crystal; space group; case; method; remark; magnetic moment per atom [Bohr magnetons per atom]
copper platinum fluoride (CuPtF6); R-3, rhombohedral; -; DFT-PBEsol; -; 0.12
NbFeCoSi; F-43m; -; optB88-vdW; -; 0.50
CoAu2In2 intermetallic; P3m1, trigonal; -; WC; -; 0.21
stannite copper manganese tin selenide; I-42m, tetragonal; +2% biaxial strain in the (001) plane; DFT-r2SCAN; -; 0.62
silver manganese oxide (AgMnO2); C2/m, monoclinic; +2% biaxial strain in the (100) plane, other dimensions held; optB86b-vdW+SOC; not the ground state; 1.00
nickel stannate (NiSnO3); R-3, rhombohedral; -1.5% uniaxial strain along [11-20]; DFT-PBEsol; -; 0.40
VPt5 intermetallic; Cmmm, orthorhombic; -; LAK; -; 0.25
NiPt5Fe2 intermetallic; I4/mmm, tetragonal; -3.6% biaxial strain in the (001) plane; PBEsol+SOC; -; 1.07
PdFeOTe; P4/nmm, tetragonal; at 3 GPa; N12-SX; -; 0.90
InNbCu4; F-43m; -; vdW-DF-cx; doubtful: a missing or small moment may come from starting with too little spin, or none; 0.00
Ti2Ag3 intermetallic; C2/m, monoclinic; -; PBEsol+SOC; -; 0.46
LaMn2Ga2 intermetallic; I4/mmm, tetragonal; -; DFT (LDA); not the ground state; 1.40
zirconium iron oxide (Zr3FeO); Pm-3m, cubic; on the lattice of Zr3TiO; DFT-r2SCAN; -; 0.51
stannite-type CuMn2InSe4; I-42m; -2.25% biaxial strain in the (001) plane; LDA+U+SOC; -; 0.00
manganese palladium oxide (MnPd3O6); Cmmm, orthorhombic; -; DFT-PBEsol; -; 0.39
NaTbO2; I41/amd; -1% biaxial strain in the (001) plane; DFT-PBEsol; -; 1.50